Computed values

SrRe2O8 (strontium perrhenate) (P2_1/c)
functional: HSE06, on the structure from r2SCAN, of the electrons alone, at long wavelengths
refractive index from the HSE06 hybrid functional: 1.597
birefringence Δn calculated with HSE06: 0.015